Simulation summary

With r2SCAN ΔSCF on r2SCAN+rVV10 geometries, we obtain for a surface Al atom (bonded to 3 N, and to O of the adsorbate; 1.8 Å below the adsorbate-free surface's top heavy atom; Al-N 1.88 to 1.89 Å, Al-adsorbate O 1.77 Å) beside intact adsorbed acetylacetone (enol) on AlN(0001), with three F for every four top Al atoms (coverage 1.00 per nm²) (remark: its lab check passed, but had no case like this; the slab has an unscreened polarization field; a bond of the surface opens) a final-state term of ΔE_B(Al 2p3/2) relative to the substrate peak of 0.21 eV.